Calculated properties

1. VNbN2 (P3m1), at 3 GPa: DFT (r2SCAN) volume 11.8 Å³ per atom
2. TiPd4AuZn2 (R-3m): DFT (PBE) formation energy -0.47 eV per atom